polar orthorhombic Pca2₁ Hf<sub>0.5</sub>Zr<sub>0.5</sub>O<sub>2</sub> with an O vacancy at the 180° domain wall on (100), with the tetragonal pattern kept and the polar layers in register, cations ordered in planes that alternate along c, charge 0, defect at (0.25, 0.25, 0.25) of the non-polar parent's cell, 4-fold O site, one defect per 51 Å² of wall, wall moving with oxygen staying in its cation tetrahedron; r2SCAN+rVV10 (remark: not checked against measurements; the fixed cell favours places midway through a step; depends on the cell's width); domain-wall step barrier through the defect, easier direction 0.240 eV; E<sub>b</sub> (wall step through the defect, harder direction) 0.273 eV; largest overall uphill energy for the domain wall to get past the defect, easier of the two directions 0.337 eV; E<sub>a</sub> for domain-wall motion past the defect (overall, hard direction) 0.390 eV
Si-O hydrolysis aided by F⁻ (aqueous, SiO<sub>2</sub> modeled as the cluster Si(OH)F<sub>2</sub>-OSiH<sub>3</sub>), 3 further explicit waters, etchant at 1 mol/L, associative path; ωB97M-V/SMD//B3LYP-D4 (remark: this method missed its lab check); gas-phase ΔE<sub>el</sub> part of the activation Gibbs energy at 25 °C 83.5 kJ/mol; solvation contribution to the Gibbs free energy of activation (implicit solvent, 25 °C) -18.2 kJ/mol; ZPE correction to the activation free energy at 25 °C -4.6 kJ/mol; thermal enthalpy component of the free energy barrier at 25 °C -2.2 kJ/mol; entropic component of the activation free energy (−TΔS, 25 °C) 2.6 kJ/mol
indium-doped wurtzite Zn<sub>0.67</sub>Mg<sub>0.33</sub>O (8.33% of the cation sites) with 4.17% compensating cation vacancies, stress-free, one quasi-random Zn26Mg16In4O48 cell; PBEsol (remark: not checked against measurements); lattice constant a 3.327 Å; unit-cell edge c 5.000 Å
a-Ga-Zn-O (cation ratio Ga:Zn = 1:5), Zn atom (neighbours O at 1.85, 1.93 and 1.96 Å; nearest metal Ga at 2.73 Å; 2.16 Å from the defect) at an O vacancy (charge +1; the missing O was bonded to 4 Zn; nearest metals Zn at 1.8 Å, Zn at 2.0 Å, Zn at 2.2 Å, Zn at 2.7 Å and Zn at 3.6 Å); LAK on r2SCAN geometries (remark: not checked against measurements; a learned potential made the glass; the isotropic part lacks core polarization; this form is never the stable one in HSE06); isotropic ⁶⁷Zn hyperfine coupling constant 6.1 MHz; principal ⁶⁷Zn hyperfine coupling constant of smallest magnitude 2.3 MHz; ⁶⁷Zn hyperfine principal value (intermediate in magnitude) 4.8 MHz; largest-magnitude principal value of the ⁶⁷Zn hyperfine tensor 11.1 MHz
an adlayer of (CH3)3CN on N-terminated ε-TaN(10-11), 1.12 nm² cell; rev-vdW-DF2; work function at a coverage of 0.9 per nm² 3.80 eV; adsorbate Bader charge, averaged over the adlayer, at 0.9 adsorbates/nm² -1.03 e; work function at a coverage of 1.8 per nm² 3.64 eV; adsorbate Bader charge, averaged over the adlayer, at 1.8 adsorbates/nm² -0.98 e; work function at a coverage of 2.7 per nm² 3.42 eV; adsorbate Bader charge, averaged over the adlayer, at 2.7 adsorbates/nm² -0.99 e
bridged organosilica glass (SiCOH) with 25% CH<sub>2</sub> and 75% O bridges (simulated as Si<sub>32</sub>C<sub>16</sub>O<sub>48</sub>H<sub>32</sub>), reaction Si-O + H2 → Si-H + H-O of one molecule with one Si-O bond, at one 1.62 Å bond picked as typical, with the attacked Si bonded to 3 O and 1 C, and the leaving O to 2 Si at an angle of 138° to the bond, at the transition state; r2SCAN+rVV10 (remark: the glass is a bond-switching model); imaginary frequency (rest of the glass fixed) 1012 cm⁻¹; interatomic distance from the attacked Si center to the leaving-group O 1.82 Å; d(Si–H) between the attacked atom and the attacking atom from the molecule 1.66 Å; H···H distance (attacking atom of the molecule to transferred atom) 1.15 Å; O(leaving)–H(transferred) distance 1.12 Å
O-covered Ir(111) (0.25 ML, fcc sites, 2×2), surface Ir atom (bonded to O and 9 Ir, and to I of the adsorbate; 1.2 Å below the adsorbate-free surface's top heavy atom; one of 2 alike) beside reacted SiH2I2 (split into HISi (on Ir and O), OH (with O from the slab, with no bond to the surface) and I (on Ir)), coverage 0.98 per nm²; r2SCAN ΔSCF on r2SCAN+rVV10 geometries (remark: its lab check passed, but had no case like this; other products may be lower); BE(Ir 4f7/2) relative to the Fermi edge with single-line experimental calibration 60.65 eV; Ir 4f7/2 core-level shift with respect to the substrate line -0.15 eV; initial-state contribution to the Ir 4f7/2 core-level shift relative to the substrate peak -0.16 eV; relaxation contribution to the Ir 4f7/2 chemical shift with respect to the substrate peak 0.01 eV
amorphous InGaZnO4 (cooled at 270 K/ps), Ga atom (with a share of the trapped electrons; neighbours O at 1.84, 1.91 and 1.95 Å; nearest metal Ga at 2.46 Å; 3.04 Å from the defect) at interstitial H (charge -1; as a hydroxyl; nearest metals Zn at 2.6 Å, In at 2.6 Å, In at 2.7 Å, Ga at 3.0 Å and In at 3.4 Å); r²SCAN (remark: not checked against measurements; a learned potential made the glass; metals trap two of the electrons, and in HSE06 such forms are almost never as stable as charge +1; without the cell's charged background, about 0.2 eV higher per unit of positive charge; with the core hole its sign may differ); initial-state contribution to the Ga 1s binding energy shift from the average over Ga atoms in the defect-free film 0.14 eV; Ga 1s binding energy shift without final-state effects, relative to the same atom in the absence of the defect 0.14 eV